Calculated properties

According to WC, CdMgS4Zn2 (I-42m) has a directionally averaged hole effective mass (harmonic mean) of 0.425 m_0.
According to r2SCAN, ILa2O4Tm (P4/mmm) has a calculated energy band gap of 0.68 eV.
At the LDA level, CTa2Zr (P63/mmc) (remark: doubtful: it includes the strain energy of another functional's geometry) shows a formation energy of -0.33 eV/atom.
According to PBEsol, V2Os3 (I4/mmm) has an atomic volume of 13.6 Å3/atom.